First-principles data

formula; space group; case; measured; theory; ionization potential [eV]
Pb3HgSeTe3; Amm2; (010) surface, 12.1 Å film; -; PBEsol; 4.8
Sc2AlN3(100) surface; #36; 5.3 Å film; -; PBE; 2.5
BP (boron phosphide); -; film with its surfaces parallel to the (110) planes, about 10 Å thick; -; WC; 5.6
α-tin monoxide; -; isolated sheet, 3 layers; SnO (P4/nmm): ionisation energy = 4.65 eV (film, p-type, measured in air, photoelectron spectroscopy in air); LDA; 4.6